r²SCAN+rVV10 gives fluorinated h-La2O3(0001) with F, rearranged, in which 5.0 O/nm² have each become 2 F (1.20 nm² cell) an avg. Bader partial charge prior to modification, surface La binding 1 added F of 2.19 e, an average Bader charge on surface La atoms with 1 added F, after surface modification of 2.21 e, an average length of intact back bonds to F and O before modification, for surface La that bonds to 1 added F of 2.446 Å and an average intact back-bond distance to F and O on the modified surface, for surface La coordinated by 1 added F of 2.438 Å. r²SCAN+rVV10 predicts that initially bare Ag(111), after adsorbing 10.4 S per nm² (0.86 nm² cell) (remark: a rebuilt layer, which a real surface needn't reach) has an avg. Bader partial charge prior to modification, surface Ag binding 1 added S of 0.02 e, an average Bader charge on surface Ag atoms with 1 added S, after surface modification of 0.11 e, an average backbond length to Ag before the modification for surface Ag bound to 1 of the added S (intact backbonds only) of 2.880 Å and a final mean length of surviving Ag–Ag back bonds at surface Ag coordinated by 1 added S of 2.895 Å. r²SCAN+rVV10 gives hydroxylated α-Al2O3(1-102), with 4.1 terminal OH and 4.1 bridging OH per nm², after adsorbing 4.9 HF per nm² (1.22 nm² cell) (remark: the starting surface has a lower form) an avg. Bader partial charge prior to modification, surface Al binding 1 added F of 2.59 e, an average Bader charge on surface Al atoms with 1 added F, after surface modification of 2.61 e, an avg. Al-O back bond length, surface before modification, intact bonds, surface Al with 1 added F of 1.898 Å and a mean bond distance from surface Al carrying 1 added F to its back-bonded O neighbors, intact bonds, after modification of 1.933 Å. r²SCAN+rVV10 predicts that Br adsorbed on clean Ru(10-10), coverage 4.4 nm⁻² (0.92 nm² cell) (remark: r2SCAN+rVV10's magnetism here may be an artefact) has an avg. Bader partial charge prior to modification, surface Ru binding 1 added Br of -0.04 e, an average Bader charge on surface Ru atoms with 1 added Br, after surface modification of 0.09 e, an average backbond length to Ru before the modification for surface Ru bound to 1 of the added Br (intact backbonds only) of 2.627 Å and a final mean length of surviving Ru–Ru back bonds at surface Ru coordinated by 1 added Br of 2.643 Å. r²SCAN+rVV10 predicts that Cl adsorbed on clean Pd(100), coverage 13.2 nm⁻² (1.21 nm² cell) (remark: a rebuilt layer, which a real surface needn't reach; its electronic state is in doubt; r2SCAN+rVV10's magnetism here may be an artefact) has an avg. Bader partial charge prior to modification, surface Pd binding 1 added Cl of 0.00 e, an average Bader charge on surface Pd atoms with 1 added Cl, after surface modification of 0.12 e, an average backbond length to Pd before the modification for surface Pd bound to 1 of the added Cl (intact backbonds only) of 2.746 Å and a final mean length of surviving Pd–Pd back bonds at surface Pd coordinated by 1 added Cl of 2.762 Å. r²SCAN+rVV10 gives SrTiO3(001) (tetragonal, SrO-terminated), bare before adsorption of 5.0 HBr per nm² (1.21 nm² cell) (remark: a rebuilt layer, which a real surface needn't reach) an avg. Bader partial charge prior to modification, surface O binding 1 added H of -1.39 e, an average Bader charge on surface O atoms with 1 added H, after surface modification of -1.35 e, a mean length of the intact back bonds to Sr, Ti before the modification (surface O bonded to 1 H of the added atoms) of 2.492 Å and a mean length of the intact back bonds to Sr, Ti after the modification (surface O bonded to 1 H of the added atoms) of 2.492 Å. r²SCAN+rVV10 predicts that Cl-covered RuAl(110) at a coverage of 16.0 Cl atoms/nm², starting from the clean surface (1.00 nm² cell) (remark: a rebuilt layer, which a real surface needn't reach; r2SCAN+rVV10's magnetism here may be an artefact) has an avg. Bader partial charge prior to modification, surface Ru binding 1 added Cl of -1.83 e, an average Bader charge on surface Ru atoms with 1 added Cl, after surface modification of -0.75 e, an avg. Ru-Al back bond length, surface before modification, intact bonds, surface Ru with 1 added Cl of 2.577 Å and a mean bond distance from surface Ru carrying 1 added Cl to its back-bonded Al neighbors, intact bonds, after modification of 2.631 Å. r²SCAN+rVV10 predicts that fluorinated MgO(111) with 13.1 bridging fluorine atoms per nm², after uptake of 8.7 HF per nm² (0.92 nm² cell) (remark: a rebuilt layer, which a real surface needn't reach) has an avg. Bader partial charge prior to modification, surface Mg binding 1 added F of 1.75 e, an average Bader charge on surface Mg atoms with 1 added F, after surface modification of 1.76 e, an average length of intact back bonds to F and O before modification, for surface Mg that bonds to 1 added F of 2.058 Å and an average intact back-bond distance to F and O on the modified surface, for surface Mg coordinated by 1 added F of 2.063 Å. r²SCAN+rVV10 predicts that the originally bare (010) face of alpha-MoO3 after uptake of 10.8 HCl molecules per square nanometer (1.29 nm² cell) (remark: a rebuilt layer, which a real surface needn't reach; the slab may be too thin) has an avg. Bader partial charge prior to modification, surface Mo binding 1 added Cl of 2.80 e, an average Bader charge on surface Mo atoms with 1 added Cl, after surface modification of 2.73 e, an avg. Mo-O back bond length, surface before modification, intact bonds, surface Mo with 1 added Cl of 1.952 Å and a mean bond distance from surface Mo carrying 1 added Cl to its back-bonded O neighbors, intact bonds, after modification of 1.900 Å. r²SCAN+rVV10 gives the α-cristobalite SiO2(101) surface, reconstructed and NH2-decorated, after 0.6 HF/nm² have adsorbed (1.63 nm² cell) (remark: the surface is metastable, as it has a lower form) a mean Bader charge on the unmodified surface, lifted N bonded to 1 added H of -1.60 e and a mean net Bader charge after modification, lifted surface N atoms bonded to 1 added H atoms of -1.10 e. r²SCAN+rVV10 predicts that 4H-SiC(0001), with one H on each top Si atom, after replacing 12.2 H per nm² by I (0.98 nm² cell) (remark: a rebuilt layer, which a real surface needn't reach; on the hexagonally stacked one of this polytype's two terraces) has an avg. Bader partial charge prior to modification, surface Si binding 1 added I of 2.87 e, an average Bader charge on surface Si atoms with 1 added I, after surface modification of 2.71 e, an avg. Si-C back bond length, surface before modification, intact bonds, surface Si with 1 added I of 1.879 Å and a mean bond distance from surface Si carrying 1 added I to its back-bonded C neighbors, intact bonds, after modification of 1.837 Å. r²SCAN+rVV10 gives Ge(110) with a full H monolayer, one per outermost Ge, plus 1.5 adsorbed O per nm² (1.36 nm² cell) an avg. Bader partial charge prior to modification, surface Ge binding 1 added O of 0.31 e, an average Bader charge on surface Ge atoms with 1 added O, after surface modification of 0.65 e, an average backbond length to Ge before the modification for surface Ge bound to 1 of the added O (intact backbonds only) of 2.433 Å and a final mean length of surviving Ge–Ge back bonds at surface Ge coordinated by 1 added O of 2.439 Å.